Computed values

Formula & Symmetry & System & Functional & Remark & Result \\
\hline
cubic CaIrP & P2$_1$3 & (001) surface plane, 6.1 Å thin film & HSE12s & - & E$_{vac}$ − E$_F$ 3.73 eV \\
hexagonal Zr$_2$Zn$_2$GaAl & P$\bar{6}$m2 & - & r2SCAN-L & - & density of states within about 0.2 eV of the Fermi energy 0.373 states/eV per atom \\
monoclinic TiMoS$_2$Se$_2$ & Pm & - & LDA & - & density of states within about 0.4 eV of the Fermi energy 0.295 states/eV per atom \\
monoclinic Si$_2$CGe & Cm & (010) surface plane, 6.6 Å thin film & HSE06 & doubtful: this k-mesh is coarse for a metal & EA 4.19 eV \\
La6AlCrO2 & Fm-3m & - & PBEsol+SOC & - & density of states within about 0.4 eV of the Fermi energy 0.947 states/eV per atom; max. atomic spin moment m$_s$ 3.722 Bohr magnetons; maximum on-site orbital magnetic moment (absolute value) 0.034 Bohr magnetons \\
cubic V$_7$Rh & Im$\bar{3}$m & Ru$_{Rh}$, site fraction 1/4 & PBEsol & - & density of states within about 0.4 eV of the Fermi energy 1.231 states/eV per atom \\
rhombohedral LaCr$_6$S$_8$ & R$\bar{3}$ & B$_{i}$ (q = 0), 30-atom cell, chemical potentials of the pure elements & PBEsol & - & defect formation energy 2.31 eV \\
BaAl2Sn2 & I4/mmm & neutral Sn-on-Al antisite, 25-atom cell & r²SCAN & - & density of states within about 0.4 eV of the Fermi energy 0.330 states/eV per atom \\
monoclinic Ga$_3$AlP$_2$NAs & Pm & - & PET-OMAD-S (machine-learned potential) & - & bulk elastic modulus 88 GPa \\
CaF2-type PtAl$_2$ & - & Sn$_{Pt}$, site fraction 1/16 & HSE06 & - & density of states within about 0.4 eV of the Fermi energy 0.309 states/eV per atom \\
InSbSe$_3$ & - & V$_{Sb}$ (q = 0) in a sheet, 20-atom supercell & r²SCAN & - & calculated largest energy gap near the Fermi level 0.349 eV; calculated occupied-unoccupied gap 0.000 eV \\
Rh$_5$CoAl$_4$ & - & thin (110)-oriented layer, thickness ≈ 8 Å, Ni substituted for the outermost Al & PBEsol & - & E$_{vac}$ − E$_F$ 5.14 eV \\
monoclinic Ta$_3$WMo & C2/m & (010) surface plane, 9.1 Å thin film & vdW-DF2 & - & E$_{vac}$ − E$_F$ 4.89 eV \\
trigonal Ag$_2$Cu$_2$Al & P3m1 & Au$_{Cu}$ (site 4 of 4), dopant: Au, 6.25% & rev-vdW-DF2 & - & density of states within about 0.4 eV of the Fermi energy 0.274 states/eV per atom \\
monoclinic Hf$_2$N$_2$O & P2$_1$/m & (010) surface plane, 6.8 Å thin film & r²SCAN & - & ionization potential (IP) 4.43 eV \\
tetragonal Sr$_3$Mg$_4$La & P4/mmm & Ca$_{Sr}$ (8-fold site), site fraction 1/12 & PET-OMAD-S (machine-learned potential) & - & ΔE$_{sub}$ -0.05 eV \\
tetragonal CuAuAl$_2$Se$_4$ & I$\bar{4}$ & - & r²SCAN & - & formation energy per atom -0.66 eV per atom \\
orthorhombic CdHgOSe & Pca2$_1$ & - & LDA & - & density of states within about 0.4 eV of the Fermi energy 0.257 states/eV per atom \\
L12 Fe$_3$Ga & - & W$_{Fe}$, site fraction 1/24 & PBEsol & - & a 3.609 Å; avg. dopant–NN distance (12 neighbors) 2.594 Å; change in average atomic volume 0.820 % \\
orthorhombic VNbO$_4$ & Cmm2 & (100) surface plane, 9.9 Å thin film & PBEsol & - & magnetic moment per atom 0.21 μ_B/atom \\
rhombohedral IrPt$_3$Ni$_3$ & R$\bar{3}$ & (10$\bar{1}$1) surface plane, 11.0 Å thin film & HISS & doubtful: it includes the strain energy of another functional's geometry & surface formation energy 2.19 J m-2 \\
orthorhombic Ge$_4$SSe$_3$ & Cmc2$_1$ & - & rev-vdW-DF2 & - & a 7.694 Å; lattice parameter b 8.709 Å; unit-cell edge length c 10.94 Å; density 5.068 g/cm3; mean NN distance 2.522 Å; mean interlayer distance 5.471 Å \\
tetragonal FeCo$_3$Al$_2$ & P4/mmm & Al$_{Fe}$ (q = 0), 24-atom cell, chemical potentials of the pure elements & HSE06 & doubtful: it includes the strain energy of another functional's geometry & defect formation energy 0.03 eV \\
orthorhombic InGa$_2$Al$_2$N$_5$ & Imm2 & Ga$_{Al}$ (q = 0), 30-atom supercell & r²SCAN & - & calculated largest energy gap near the Fermi level 2.123 eV; calculated occupied-unoccupied gap 2.123 eV \\